With Boltzmann equation in PET-OMat, on a structure that the potential relaxed and DFT didn't, we obtain for BaLu2CuO5 in Pnma (temperature: 300) a direction-averaged lattice thermal conductivity at 300 K from the phonon BTE with a machine-learning interatomic potential of 3.35 W/m·K, a κ_ph at 300 K along the most thermally conductive direction, from the BTE using a machine learning potential (MLP) of 3.67 W/m·K, a smallest eigenvalue of κ_lat (ML potential, phonon BTE, T = 300 K) of 3.10 W/m·K, a highest-to-lowest directional ratio of lattice thermal conductivity κ_l at 300 K obtained by solving the BTE with a machine learning potential (MLP) of 1.18, an average isotopically pure lattice thermal conductivity at 300 K (BTE, machine-learning potential) of 3.35 W/m·K and an average phonon broadening relative to mode frequency at 300 K from the BTE with a machine-learning force field of 2.93 %.

Calculations on Ba3Cu2Sn2Se8 in I-42d (temperature: 300) with Boltzmann equation in PET-MAD, on a structure that the potential relaxed and DFT didn't yield a direction-averaged lattice thermal conductivity at 300 K from the phonon BTE with a machine-learning interatomic potential of 0.26 W/m·K, a κ_ph at 300 K along the most thermally conductive direction, from the BTE using a machine learning potential (MLP) of 0.26 W/m·K, a smallest eigenvalue of κ_lat (ML potential, phonon BTE, T = 300 K) of 0.25 W/m·K, a highest-to-lowest directional ratio of lattice thermal conductivity κ_l at 300 K obtained by solving the BTE with a machine learning potential (MLP) of 1.05, an average isotopically pure lattice thermal conductivity at 300 K (BTE, machine-learning potential) of 0.26 W/m·K and an average phonon broadening relative to mode frequency at 300 K from the BTE with a machine-learning force field of 7.29 %.

With Boltzmann equation in PET-OMAD, on a structure that the potential relaxed and DFT didn't, we obtain for rhombohedral Cd6InSb4I3 in No. 146 (temperature: 300) a direction-averaged lattice thermal conductivity at 300 K from the phonon BTE with a machine-learning interatomic potential of 0.76 W/m·K, a κ_ph at 300 K along the most thermally conductive direction, from the BTE using a machine learning potential (MLP) of 0.77 W/m·K, a smallest eigenvalue of κ_lat (ML potential, phonon BTE, T = 300 K) of 0.73 W/m·K, a highest-to-lowest directional ratio of lattice thermal conductivity κ_l at 300 K obtained by solving the BTE with a machine learning potential (MLP) of 1.06, an average isotopically pure lattice thermal conductivity at 300 K (BTE, machine-learning potential) of 0.76 W/m·K and an average phonon broadening relative to mode frequency at 300 K from the BTE with a machine-learning force field of 7.01 %.

With Boltzmann equation in PET-MAD, on a structure that the potential relaxed and DFT didn't, we obtain for orthorhombic RbVTeO6 in No. 46 (temperature: 300) a direction-averaged lattice thermal conductivity at 300 K from the phonon BTE with a machine-learning interatomic potential of 1.76 W/m·K, a κ_ph at 300 K along the most thermally conductive direction, from the BTE using a machine learning potential (MLP) of 2.23 W/m·K, a smallest eigenvalue of κ_lat (ML potential, phonon BTE, T = 300 K) of 1.41 W/m·K, a highest-to-lowest directional ratio of lattice thermal conductivity κ_l at 300 K obtained by solving the BTE with a machine learning potential (MLP) of 1.58, an average isotopically pure lattice thermal conductivity at 300 K (BTE, machine-learning potential) of 1.76 W/m·K and an average phonon broadening relative to mode frequency at 300 K from the BTE with a machine-learning force field of 5.14 %.

Calculations on rhombohedral In6MoO12 in No. 148 (temperature: 300) with Boltzmann equation in PET-MAD, on a structure that the potential relaxed and DFT didn't yield a direction-averaged lattice thermal conductivity at 300 K from the phonon BTE with a machine-learning interatomic potential of 1.89 W/m·K, a κ_ph at 300 K along the most thermally conductive direction, from the BTE using a machine learning potential (MLP) of 2.37 W/m·K, a smallest eigenvalue of κ_lat (ML potential, phonon BTE, T = 300 K) of 1.65 W/m·K, a highest-to-lowest directional ratio of lattice thermal conductivity κ_l at 300 K obtained by solving the BTE with a machine learning potential (MLP) of 1.44, an average isotopically pure lattice thermal conductivity at 300 K (BTE, machine-learning potential) of 1.89 W/m·K and an average phonon broadening relative to mode frequency at 300 K from the BTE with a machine-learning force field of 6.90 %.

Calculations on rhombohedral KVO2 in No. 166 (temperature: 300) with Boltzmann equation in PET-OMat, on a structure that the potential relaxed and DFT didn't yield a direction-averaged lattice thermal conductivity at 300 K from the phonon BTE with a machine-learning interatomic potential of 5.52 W/m·K, a κ_ph at 300 K along the most thermally conductive direction, from the BTE using a machine learning potential (MLP) of 5.93 W/m·K, a smallest eigenvalue of κ_lat (ML potential, phonon BTE, T = 300 K) of 4.69 W/m·K, a highest-to-lowest directional ratio of lattice thermal conductivity κ_l at 300 K obtained by solving the BTE with a machine learning potential (MLP) of 1.26, an average isotopically pure lattice thermal conductivity at 300 K (BTE, machine-learning potential) of 5.54 W/m·K and an average phonon broadening relative to mode frequency at 300 K from the BTE with a machine-learning force field of 4.25 %.

Calculations on trigonal ScCuZnP2 in No. 156 (temperature: 300) with Boltzmann equation in PET-MAD, on a structure that the potential relaxed and DFT didn't yield a direction-averaged lattice thermal conductivity at 300 K from the phonon BTE with a machine-learning interatomic potential of 3.58 W/m·K, a κ_ph at 300 K along the most thermally conductive direction, from the BTE using a machine learning potential (MLP) of 3.90 W/m·K, a smallest eigenvalue of κ_lat (ML potential, phonon BTE, T = 300 K) of 2.94 W/m·K, a highest-to-lowest directional ratio of lattice thermal conductivity κ_l at 300 K obtained by solving the BTE with a machine learning potential (MLP) of 1.33, an average isotopically pure lattice thermal conductivity at 300 K (BTE, machine-learning potential) of 3.62 W/m·K and an average phonon broadening relative to mode frequency at 300 K from the BTE with a machine-learning force field of 2.63 %.

Calculations on orthorhombic Zn2AsI in No. 33 (temperature: 300) with Boltzmann equation in PET-MAD, on a structure that the potential relaxed and DFT didn't yield a direction-averaged lattice thermal conductivity at 300 K from the phonon BTE with a machine-learning interatomic potential of 0.61 W/m·K, a κ_ph at 300 K along the most thermally conductive direction, from the BTE using a machine learning potential (MLP) of 0.67 W/m·K, a smallest eigenvalue of κ_lat (ML potential, phonon BTE, T = 300 K) of 0.55 W/m·K, a highest-to-lowest directional ratio of lattice thermal conductivity κ_l at 300 K obtained by solving the BTE with a machine learning potential (MLP) of 1.22, an average isotopically pure lattice thermal conductivity at 300 K (BTE, machine-learning potential) of 0.62 W/m·K and an average phonon broadening relative to mode frequency at 300 K from the BTE with a machine-learning force field of 6.70 %.

Calculations on calcite-type iron borate (temperature: 300) with Boltzmann equation in PET-OMat, on a structure that the potential relaxed and DFT didn't (remark: without scattering by spins) yield a direction-averaged lattice thermal conductivity at 300 K from the phonon BTE with a machine-learning interatomic potential of 16.15 W/m·K, a κ_ph at 300 K along the most thermally conductive direction, from the BTE using a machine learning potential (MLP) of 16.67 W/m·K, a smallest eigenvalue of κ_lat (ML potential, phonon BTE, T = 300 K) of 15.89 W/m·K, a highest-to-lowest directional ratio of lattice thermal conductivity κ_l at 300 K obtained by solving the BTE with a machine learning potential (MLP) of 1.05, an average isotopically pure lattice thermal conductivity at 300 K (BTE, machine-learning potential) of 16.36 W/m·K and a lattice thermal conductivity along the a axis at 300 K from the Boltzmann transport equation with a machine learning interatomic potential of 15.89 W/m·K.

Calculations on trigonal AgLa9Si6O26 in No. 143 (temperature: 300) with Boltzmann equation in PET-MAD, on a structure that the potential relaxed and DFT didn't yield a direction-averaged lattice thermal conductivity at 300 K from the phonon BTE with a machine-learning interatomic potential of 1.05 W/m·K, a κ_ph at 300 K along the most thermally conductive direction, from the BTE using a machine learning potential (MLP) of 1.25 W/m·K, a smallest eigenvalue of κ_lat (ML potential, phonon BTE, T = 300 K) of 0.95 W/m·K, a highest-to-lowest directional ratio of lattice thermal conductivity κ_l at 300 K obtained by solving the BTE with a machine learning potential (MLP) of 1.32, an average isotopically pure lattice thermal conductivity at 300 K (BTE, machine-learning potential) of 1.05 W/m·K and an average phonon broadening relative to mode frequency at 300 K from the BTE with a machine-learning force field of 4.35 %.

Calculations on Al2SnTe in I-42d (temperature: 300) with Boltzmann equation in PET-MAD, on a structure that the potential relaxed and DFT didn't yield a direction-averaged lattice thermal conductivity at 300 K from the phonon BTE with a machine-learning interatomic potential of 18.77 W/m·K, a κ_ph at 300 K along the most thermally conductive direction, from the BTE using a machine learning potential (MLP) of 19.29 W/m·K, a smallest eigenvalue of κ_lat (ML potential, phonon BTE, T = 300 K) of 17.71 W/m·K, a highest-to-lowest directional ratio of lattice thermal conductivity κ_l at 300 K obtained by solving the BTE with a machine learning potential (MLP) of 1.09, an average isotopically pure lattice thermal conductivity at 300 K (BTE, machine-learning potential) of 20.12 W/m·K and an average phonon broadening relative to mode frequency at 300 K from the BTE with a machine-learning force field of 0.55 %.

Calculations on tetragonal Mg2SeS in No. 115 (temperature: 300) with Boltzmann equation in PET-MAD, on a structure that the potential relaxed and DFT didn't yield a direction-averaged lattice thermal conductivity at 300 K from the phonon BTE with a machine-learning interatomic potential of 21.74 W/m·K, a κ_ph at 300 K along the most thermally conductive direction, from the BTE using a machine learning potential (MLP) of 23.48 W/m·K, a smallest eigenvalue of κ_lat (ML potential, phonon BTE, T = 300 K) of 18.27 W/m·K, a highest-to-lowest directional ratio of lattice thermal conductivity κ_l at 300 K obtained by solving the BTE with a machine learning potential (MLP) of 1.28, an average isotopically pure lattice thermal conductivity at 300 K (BTE, machine-learning potential) of 23.41 W/m·K and an average phonon broadening relative to mode frequency at 300 K from the BTE with a machine-learning force field of 0.66 %.

With Boltzmann equation in PET-MAD, on a structure that the potential relaxed and DFT didn't, we obtain for Sn2Ta2O9 in C2/c (temperature: 300, grain: 20) a direction-averaged lattice thermal conductivity at 300 K from the phonon BTE with a machine-learning interatomic potential of 10.76 W/m·K, an average isotopically pure lattice thermal conductivity at 300 K (BTE, machine-learning potential) of 10.85 W/m·K, an average phonon broadening relative to mode frequency at 300 K from the BTE with a machine-learning force field of 1.10 %, a coherence (tunnelling) conductivity normalised to total κ_L at 300 K (BTE, MLIP force constants) of 4.00 %, a four-phonon scattering rate normalized to the total rate for heat-carrying phonons at 300 K (BTE with MLP force constants) of 4.0 % and a phonon MFP at 50% of cumulative κ_L at 300 K from the Boltzmann transport equation with an MLIP of 51.4 nm.

With Boltzmann equation in PET-OMat, on a structure that the potential relaxed and DFT didn't, we obtain for cubic Fe4B6O13 in No. 217 (temperature: 300) a direction-averaged lattice thermal conductivity at 300 K from the phonon BTE with a machine-learning interatomic potential of 16.50 W/m·K, a κ_ph at 300 K along the most thermally conductive direction, from the BTE using a machine learning potential (MLP) of 16.50 W/m·K, a smallest eigenvalue of κ_lat (ML potential, phonon BTE, T = 300 K) of 16.50 W/m·K, a highest-to-lowest directional ratio of lattice thermal conductivity κ_l at 300 K obtained by solving the BTE with a machine learning potential (MLP) of 1.00, an average isotopically pure lattice thermal conductivity at 300 K (BTE, machine-learning potential) of 16.64 W/m·K and an average phonon broadening relative to mode frequency at 300 K from the BTE with a machine-learning force field of 0.98 %.

Calculations on monoclinic K2NaLiSi4 in No. 14 (temperature: 300) with Boltzmann equation in PET-MAD, on a structure that the potential relaxed and DFT didn't yield a direction-averaged lattice thermal conductivity at 300 K from the phonon BTE with a machine-learning interatomic potential of 0.68 W/m·K, a κ_ph at 300 K along the most thermally conductive direction, from the BTE using a machine learning potential (MLP) of 0.89 W/m·K, a smallest eigenvalue of κ_lat (ML potential, phonon BTE, T = 300 K) of 0.48 W/m·K, a highest-to-lowest directional ratio of lattice thermal conductivity κ_l at 300 K obtained by solving the BTE with a machine learning potential (MLP) of 1.84, an average isotopically pure lattice thermal conductivity at 300 K (BTE, machine-learning potential) of 0.68 W/m·K and an average phonon broadening relative to mode frequency at 300 K from the BTE with a machine-learning force field of 5.60 %.

With Boltzmann equation in PET-MAD, on a structure that the potential relaxed and DFT didn't, we obtain for sulvanite-type Cu3TaSe4 in P-43m (temperature: 300) a direction-averaged lattice thermal conductivity at 300 K from the phonon BTE with a machine-learning interatomic potential of 5.77 W/m·K, a κ_ph at 300 K along the most thermally conductive direction, from the BTE using a machine learning potential (MLP) of 5.77 W/m·K, a smallest eigenvalue of κ_lat (ML potential, phonon BTE, T = 300 K) of 5.77 W/m·K, a highest-to-lowest directional ratio of lattice thermal conductivity κ_l at 300 K obtained by solving the BTE with a machine learning potential (MLP) of 1.00, an average isotopically pure lattice thermal conductivity at 300 K (BTE, machine-learning potential) of 5.81 W/m·K and an average phonon broadening relative to mode frequency at 300 K from the BTE with a machine-learning force field of 2.61 %.

Calculations on Ba7Zn6Hf4O21 in F-43m (temperature: 300) with Boltzmann equation in PET-MAD, on a structure that the potential relaxed and DFT didn't yield a direction-averaged lattice thermal conductivity at 300 K from the phonon BTE with a machine-learning interatomic potential of 2.60 W/m·K, a κ_ph at 300 K along the most thermally conductive direction, from the BTE using a machine learning potential (MLP) of 2.60 W/m·K, a smallest eigenvalue of κ_lat (ML potential, phonon BTE, T = 300 K) of 2.60 W/m·K, a highest-to-lowest directional ratio of lattice thermal conductivity κ_l at 300 K obtained by solving the BTE with a machine learning potential (MLP) of 1.00, an average isotopically pure lattice thermal conductivity at 300 K (BTE, machine-learning potential) of 2.61 W/m·K and an average phonon broadening relative to mode frequency at 300 K from the BTE with a machine-learning force field of 2.64 %.

Calculations on RbNiO2 in P-1 (temperature: 300) with Boltzmann equation in PET-OMat, on a structure that the potential relaxed and DFT didn't yield a direction-averaged lattice thermal conductivity at 300 K from the phonon BTE with a machine-learning interatomic potential of 2.95 W/m·K, an average isotopically pure lattice thermal conductivity at 300 K (BTE, machine-learning potential) of 3.02 W/m·K, an average phonon broadening relative to mode frequency at 300 K from the BTE with a machine-learning force field of 2.60 %, a coherence (tunnelling) conductivity normalised to total κ_L at 300 K (BTE, MLIP force constants) of 23.35 %, a four-phonon scattering rate normalized to the total rate for heat-carrying phonons at 300 K (BTE with MLP force constants) of 9.4 % and a phonon MFP at 50% of cumulative κ_L at 300 K from the Boltzmann transport equation with an MLIP of 7.0 nm.

Calculations on trigonal CsLaNi3Hf2Te6 in No. 157 (temperature: 300) with Boltzmann equation in PET-MAD, on a structure that the potential relaxed and DFT didn't yield a direction-averaged lattice thermal conductivity at 300 K from the phonon BTE with a machine-learning interatomic potential of 0.54 W/m·K, a κ_ph at 300 K along the most thermally conductive direction, from the BTE using a machine learning potential (MLP) of 0.77 W/m·K, a smallest eigenvalue of κ_lat (ML potential, phonon BTE, T = 300 K) of 0.08 W/m·K, a highest-to-lowest directional ratio of lattice thermal conductivity κ_l at 300 K obtained by solving the BTE with a machine learning potential (MLP) of 9.52, an average isotopically pure lattice thermal conductivity at 300 K (BTE, machine-learning potential) of 0.54 W/m·K and an average phonon broadening relative to mode frequency at 300 K from the BTE with a machine-learning force field of 3.31 %.

Calculations on monoclinic La2Se3O9 in No. 9 (temperature: 300) with Boltzmann equation in PET-MAD, on a structure that the potential relaxed and DFT didn't yield a direction-averaged lattice thermal conductivity at 300 K from the phonon BTE with a machine-learning interatomic potential of 1.26 W/m·K, an average isotopically pure lattice thermal conductivity at 300 K (BTE, machine-learning potential) of 1.27 W/m·K, an average phonon broadening relative to mode frequency at 300 K from the BTE with a machine-learning force field of 3.67 %, a coherence (tunnelling) conductivity normalised to total κ_L at 300 K (BTE, MLIP force constants) of 27.06 %, a four-phonon scattering rate normalized to the total rate for heat-carrying phonons at 300 K (BTE with MLP force constants) of 10.3 % and a phonon MFP at 50% of cumulative κ_L at 300 K from the Boltzmann transport equation with an MLIP of 13.1 nm.

Calculations on tetragonal TcAlGe in No. 123 (temperature: 300) with Boltzmann equation in PET-MAD, on a structure that the potential relaxed and DFT didn't yield a direction-averaged lattice thermal conductivity at 300 K from the phonon BTE with a machine-learning interatomic potential of 11.95 W/m·K, a κ_ph at 300 K along the most thermally conductive direction, from the BTE using a machine learning potential (MLP) of 12.36 W/m·K, a smallest eigenvalue of κ_lat (ML potential, phonon BTE, T = 300 K) of 11.13 W/m·K, a highest-to-lowest directional ratio of lattice thermal conductivity κ_l at 300 K obtained by solving the BTE with a machine learning potential (MLP) of 1.11, an average isotopically pure lattice thermal conductivity at 300 K (BTE, machine-learning potential) of 12.54 W/m·K and an average phonon broadening relative to mode frequency at 300 K from the BTE with a machine-learning force field of 0.71 %.

With Boltzmann equation in PET-MAD, on a structure that the potential relaxed and DFT didn't, we obtain for tetragonal ZnGeTeO6 in No. 102 (temperature: 300) a direction-averaged lattice thermal conductivity at 300 K from the phonon BTE with a machine-learning interatomic potential of 15.78 W/m·K, a κ_ph at 300 K along the most thermally conductive direction, from the BTE using a machine learning potential (MLP) of 17.32 W/m·K, a smallest eigenvalue of κ_lat (ML potential, phonon BTE, T = 300 K) of 15.01 W/m·K, a highest-to-lowest directional ratio of lattice thermal conductivity κ_l at 300 K obtained by solving the BTE with a machine learning potential (MLP) of 1.15, an average isotopically pure lattice thermal conductivity at 300 K (BTE, machine-learning potential) of 16.21 W/m·K and an average phonon broadening relative to mode frequency at 300 K from the BTE with a machine-learning force field of 1.21 %.

With Boltzmann equation in PET-MAD, on a structure that the potential relaxed and DFT didn't, we obtain for rhombohedral lutetium borate in No. 167 (temperature: 300) a direction-averaged lattice thermal conductivity at 300 K from the phonon BTE with a machine-learning interatomic potential of 7.12 W/m·K, a κ_ph at 300 K along the most thermally conductive direction, from the BTE using a machine learning potential (MLP) of 7.88 W/m·K, a smallest eigenvalue of κ_lat (ML potential, phonon BTE, T = 300 K) of 6.75 W/m·K, a highest-to-lowest directional ratio of lattice thermal conductivity κ_l at 300 K obtained by solving the BTE with a machine learning potential (MLP) of 1.17, an average isotopically pure lattice thermal conductivity at 300 K (BTE, machine-learning potential) of 7.19 W/m·K and an average phonon broadening relative to mode frequency at 300 K from the BTE with a machine-learning force field of 1.85 %.

Calculations on trigonal NaGa3SnP4 in No. 156 (temperature: 300) with Boltzmann equation in PET-MAD, on a structure that the potential relaxed and DFT didn't yield a direction-averaged lattice thermal conductivity at 300 K from the phonon BTE with a machine-learning interatomic potential of 8.68 W/m·K, a κ_ph at 300 K along the most thermally conductive direction, from the BTE using a machine learning potential (MLP) of 12.08 W/m·K, a smallest eigenvalue of κ_lat (ML potential, phonon BTE, T = 300 K) of 1.86 W/m·K, a highest-to-lowest directional ratio of lattice thermal conductivity κ_l at 300 K obtained by solving the BTE with a machine learning potential (MLP) of 6.48, an average isotopically pure lattice thermal conductivity at 300 K (BTE, machine-learning potential) of 9.17 W/m·K and an average phonon broadening relative to mode frequency at 300 K from the BTE with a machine-learning force field of 1.07 %.

With Boltzmann equation in PET-MAD, on a structure that the potential relaxed and DFT didn't, we obtain for tetragonal Cs2PbGe in No. 112 (temperature: 300) a direction-averaged lattice thermal conductivity at 300 K from the phonon BTE with a machine-learning interatomic potential of 0.17 W/m·K, a κ_ph at 300 K along the most thermally conductive direction, from the BTE using a machine learning potential (MLP) of 0.18 W/m·K, a smallest eigenvalue of κ_lat (ML potential, phonon BTE, T = 300 K) of 0.15 W/m·K, a highest-to-lowest directional ratio of lattice thermal conductivity κ_l at 300 K obtained by solving the BTE with a machine learning potential (MLP) of 1.19, an average isotopically pure lattice thermal conductivity at 300 K (BTE, machine-learning potential) of 0.17 W/m·K and an average phonon broadening relative to mode frequency at 300 K from the BTE with a machine-learning force field of 5.89 %.

Calculations on cubic YSc3O6 in No. 206 (temperature: 300) with Boltzmann equation in PET-MAD, on a structure that the potential relaxed and DFT didn't yield a direction-averaged lattice thermal conductivity at 300 K from the phonon BTE with a machine-learning interatomic potential of 7.97 W/m·K, a κ_ph at 300 K along the most thermally conductive direction, from the BTE using a machine learning potential (MLP) of 7.97 W/m·K, a smallest eigenvalue of κ_lat (ML potential, phonon BTE, T = 300 K) of 7.97 W/m·K, a highest-to-lowest directional ratio of lattice thermal conductivity κ_l at 300 K obtained by solving the BTE with a machine learning potential (MLP) of 1.00, an average isotopically pure lattice thermal conductivity at 300 K (BTE, machine-learning potential) of 7.98 W/m·K and an average phonon broadening relative to mode frequency at 300 K from the BTE with a machine-learning force field of 1.71 %.

Calculations on orthorhombic CuPd3O4 in No. 58 (temperature: 300) with Boltzmann equation in PET-MAD, on a structure that the potential relaxed and DFT didn't yield a direction-averaged lattice thermal conductivity at 300 K from the phonon BTE with a machine-learning interatomic potential of 35.31 W/m·K, a κ_ph at 300 K along the most thermally conductive direction, from the BTE using a machine learning potential (MLP) of 38.92 W/m·K, a smallest eigenvalue of κ_lat (ML potential, phonon BTE, T = 300 K) of 32.58 W/m·K, a highest-to-lowest directional ratio of lattice thermal conductivity κ_l at 300 K obtained by solving the BTE with a machine learning potential (MLP) of 1.19, an average isotopically pure lattice thermal conductivity at 300 K (BTE, machine-learning potential) of 37.53 W/m·K and an average phonon broadening relative to mode frequency at 300 K from the BTE with a machine-learning force field of 0.65 %.

With Boltzmann equation in PET-MAD, on a structure that the potential relaxed and DFT didn't, we obtain for Cu4SnP10 in R3m (temperature: 300) a direction-averaged lattice thermal conductivity at 300 K from the phonon BTE with a machine-learning interatomic potential of 2.43 W/m·K, a κ_ph at 300 K along the most thermally conductive direction, from the BTE using a machine learning potential (MLP) of 2.43 W/m·K, a smallest eigenvalue of κ_lat (ML potential, phonon BTE, T = 300 K) of 2.43 W/m·K, a highest-to-lowest directional ratio of lattice thermal conductivity κ_l at 300 K obtained by solving the BTE with a machine learning potential (MLP) of 1.00, an average isotopically pure lattice thermal conductivity at 300 K (BTE, machine-learning potential) of 2.47 W/m·K and an average phonon broadening relative to mode frequency at 300 K from the BTE with a machine-learning force field of 3.20 %.

Calculations on tetragonal CuZn2GaTe4 in No. 121 (temperature: 300) with Boltzmann equation in PET-MAD, on a structure that the potential relaxed and DFT didn't yield a direction-averaged lattice thermal conductivity at 300 K from the phonon BTE with a machine-learning interatomic potential of 12.90 W/m·K, a κ_ph at 300 K along the most thermally conductive direction, from the BTE using a machine learning potential (MLP) of 12.99 W/m·K, a smallest eigenvalue of κ_lat (ML potential, phonon BTE, T = 300 K) of 12.85 W/m·K, a highest-to-lowest directional ratio of lattice thermal conductivity κ_l at 300 K obtained by solving the BTE with a machine learning potential (MLP) of 1.01, an average isotopically pure lattice thermal conductivity at 300 K (BTE, machine-learning potential) of 13.26 W/m·K and an average phonon broadening relative to mode frequency at 300 K from the BTE with a machine-learning force field of 1.00 %.

Calculations on NiAl2GeO6 in R3 (temperature: 300) with Boltzmann equation in PET-OMat, on a structure that the potential relaxed and DFT didn't yield a direction-averaged lattice thermal conductivity at 300 K from the phonon BTE with a machine-learning interatomic potential of 14.85 W/m·K, a κ_ph at 300 K along the most thermally conductive direction, from the BTE using a machine learning potential (MLP) of 16.78 W/m·K, a smallest eigenvalue of κ_lat (ML potential, phonon BTE, T = 300 K) of 13.89 W/m·K, a highest-to-lowest directional ratio of lattice thermal conductivity κ_l at 300 K obtained by solving the BTE with a machine learning potential (MLP) of 1.21, an average isotopically pure lattice thermal conductivity at 300 K (BTE, machine-learning potential) of 15.11 W/m·K and an average phonon broadening relative to mode frequency at 300 K from the BTE with a machine-learning force field of 1.24 %.

With Boltzmann equation in PET-OMat, on a structure that the potential relaxed and DFT didn't, we obtain for BeCoCr4O8 in P21/m (temperature: 300) a direction-averaged lattice thermal conductivity at 300 K from the phonon BTE with a machine-learning interatomic potential of 15.33 W/m·K, an average isotopically pure lattice thermal conductivity at 300 K (BTE, machine-learning potential) of 15.43 W/m·K, an average phonon broadening relative to mode frequency at 300 K from the BTE with a machine-learning force field of 0.80 %, a coherence (tunnelling) conductivity normalised to total κ_L at 300 K (BTE, MLIP force constants) of 3.00 %, a four-phonon scattering rate normalized to the total rate for heat-carrying phonons at 300 K (BTE with MLP force constants) of 3.0 % and a phonon MFP at 50% of cumulative κ_L at 300 K from the Boltzmann transport equation with an MLIP of 92.4 nm.

With Boltzmann equation in PET-MAD, on a structure that the potential relaxed and DFT didn't, we obtain for orthorhombic CdAl4Sb4Te in No. 44 (temperature: 300) a direction-averaged lattice thermal conductivity at 300 K from the phonon BTE with a machine-learning interatomic potential of 6.53 W/m·K, a κ_ph at 300 K along the most thermally conductive direction, from the BTE using a machine learning potential (MLP) of 7.98 W/m·K, a smallest eigenvalue of κ_lat (ML potential, phonon BTE, T = 300 K) of 3.79 W/m·K, a highest-to-lowest directional ratio of lattice thermal conductivity κ_l at 300 K obtained by solving the BTE with a machine learning potential (MLP) of 2.11, an average isotopically pure lattice thermal conductivity at 300 K (BTE, machine-learning potential) of 6.62 W/m·K and an average phonon broadening relative to mode frequency at 300 K from the BTE with a machine-learning force field of 0.98 %.